Computed values

Calculations on Sr2ZnCdC4N8 (Amm2) with r2SCAN meta-GGA (remark: doubtful: the cell and its end members may not have kept one structure) yield a mixing energy relative to SrZnC2N4 and SrCdC2N4 in the Cmcm structure of 9.172 meV/atom.